## Al4P6S18 [C2], electron transport
HSE06+SOC results
absolute Seebeck coefficient S(T = 600 K) at doping level N = 1e+18 cm⁻³: -647 μV/K
absolute Seebeck coefficient S(T = 600 K) at doping level N = 1e+19 cm⁻³: -450 μV/K
absolute Seebeck coefficient S(T = 600 K) at doping level N = 1e+20 cm⁻³: -256 μV/K
absolute Seebeck coefficient S(T = 600 K) at doping level N = 1e+21 cm⁻³: -92 μV/K

## GaPtTa [F-43m]
HSE06+SOC results
σ/τ (undoped, 900 K): 0.0016 ×10¹⁸ per Ω m s

## InGaCrF6 [C2]
r2SCAN+U and HSE06 results
wavenumber of the highest-lying longitudinal polar phonon: 550 cm⁻¹

## chromium(III) sulphate [R-3]
r2SCAN+U results
isochoric specific heat capacity (298 K): 0.669 J/g·K

## Cd2ZnS3 [Imm2]
r²SCAN results
Cd-projected mean phonon frequency: 100 cm⁻¹
Zn-projected mean phonon frequency: 143 cm⁻¹
S-projected mean phonon frequency: 256 cm⁻¹

## BiScP2O8 [P-3m1]
r²SCAN results
remark: has imaginary modes; without LO-TO splitting
maximum zone-center phonon frequency (no LO-TO splitting): 1132 cm⁻¹

## BiMnIn2S6 [P21/m]
r2SCAN+rVV10 and PBEsol+U results
wavenumber of the highest-lying longitudinal polar phonon: 405 cm⁻¹

## ErTlS2 [R-3m], electron transport
HSE06 results
maximum power factor divided by relaxation time at 300 K: 13 ×10¹⁰ W/(m K² s)
maximum power factor divided by relaxation time at 600 K: 36 ×10¹⁰ W/(m K² s)
maximum power factor divided by relaxation time at 900 K: 64 ×10¹⁰ W/(m K² s)

## scheelite-type LuVO4 [I41/a], at 600 K
r²SCAN results
lattice heat conductivity: 3.3 W/(m·K)
lattice thermal conductivity κ_pure of isotopically pure material: 3.3 W/(m·K)
polycrystalline lattice thermal conductivity (100 nm grain size): 2.8 W/(m·K)
lattice thermal diffusivity: 1.0 mm²/s
volumetric heat capacity at constant volume: 3.34 MJ/(m³ K)
specific-heat-weighted anharmonic phonon linewidth in percent of frequency: 3.9

## Ti2HfSr3O9 [P-3m1]
r²SCAN results
static k value: 253

## InCuTeS [Cc], hole carriers
r2SCAN+SOC results
remark: The undoped crystal's own electrons and holes change the coefficient by 10 μV/K or more up to 10¹⁸ per cm³ at 600 K and up to 10¹⁹ at 900 K, and the second set's often at heavier doping and lower temperature too. Those values, of which some even have their sign reversed, hang on the gap, and on giving electrons and holes the same relaxation time. r2SCAN usually makes a gap too narrow. HSE06 gives these bands a gap of 1.00 eV
absolute Seebeck coefficient S(T = 900 K) at doping level N = 1e+18 cm⁻³: -137 μV/K
absolute Seebeck coefficient S(T = 900 K) at doping level N = 1e+19 cm⁻³: 309 μV/K
absolute Seebeck coefficient S(T = 900 K) at doping level N = 1e+20 cm⁻³: 322 μV/K
absolute Seebeck coefficient S(T = 900 K) at doping level N = 1e+21 cm⁻³: 154 μV/K

## Cr2Ba3S6 [R-3c]
r2SCAN and PBEsol+U results
strongest IR peak position: 201 cm⁻¹
intensity of the strongest IR band: 1159 km/mol
summed IR intensity ΣI_IR: 4287 km/mol
wavenumber of the highest-lying longitudinal polar phonon: 329 cm⁻¹

## La2CuInS5 [Cmc21], at 300 K
r²SCAN results
lattice heat conductivity: 2.0 W/(m·K)
lattice thermal conductivity κ_pure of isotopically pure material: 2.0 W/(m·K)
polycrystalline lattice thermal conductivity (100 nm grain size): 1.5 W/(m·K)
lattice thermal diffusivity: 1.1 mm²/s
volumetric heat capacity at constant volume: 1.80 MJ/(m³ K)
specific-heat-weighted anharmonic phonon linewidth in percent of frequency: 4.0

## InBiSe2 [C2/m], electron transport
HSE06+SOC results
maximum power factor divided by relaxation time at 300 K: 1.8 ×10¹⁰ W/(m K² s)
maximum power factor divided by relaxation time at 600 K: 6.0 ×10¹⁰ W/(m K² s)
maximum power factor divided by relaxation time at 900 K: 11 ×10¹⁰ W/(m K² s)

## cesium 5-azidotetrazolate [P212121]
r²SCAN results
strongest IR peak position: 2232 cm⁻¹
intensity of the strongest IR band: 512 km/mol
summed IR intensity ΣI_IR: 1732 km/mol
wavenumber of the highest-lying longitudinal polar phonon: 2254 cm⁻¹

## AlReGe [I4mm], at 600 K
r²SCAN results
median mean free path of heat carriers: 26 nm
median group velocity vg of the heat carriers: 3.0 km/s
median relaxation time τ of the heat carriers: 8.6 ps